zinc oxide, F_O–V_Zn, charge 0, spin 1/2, about C1 symmetry, nucleus: Zn with 4 O at 1.93 to 2.01 Å, 2.01 Å from the atom with the most spin / DD-PBE0 on HSE06 geometries (remark: the isotropic part lacks core polarization) / isotropic hyperfine coupling constant of ⁶⁷Zn -18.2 MHz / axial hyperfine parameter b(⁶⁷Zn) (where A∥ = a + 2b) 2.36 MHz
monoclinic IGZO (P2/m, #10), Li_Zn–Si_Ga, Ga and Zn ordered in rows, charge +1, spin 1/2, about C1 symmetry, nucleus: Zn with 4 O at 1.97 to 2.03 Å, 2.03 Å from the atom with the most spin / DD-PBE0 on HSE06 geometries (remark: the isotropic part lacks core polarization) / isotropic hyperfine coupling constant of ⁶⁷Zn -13.6 MHz / axial hyperfine parameter b(⁶⁷Zn) (where A∥ = a + 2b) -0.75 MHz
silicon, Zn_Si–Zn_Si, charge -1, spin 1/2, about C2h symmetry, nucleus: Zn with 3 Si at 2.33 to 2.38 Å and 1 Zn at 2.87 Å, part of the defect, 2.38 Å from the atom with the most spin, mean of 2 alike / DD-PBE0 on HSE06 geometries (remark: probably depends on the cell's size; the isotropic part lacks core polarization) / isotropic hyperfine coupling constant of ⁶⁷Zn -10.8 MHz / axial hyperfine parameter b(⁶⁷Zn) (where A∥ = a + 2b) 5.48 MHz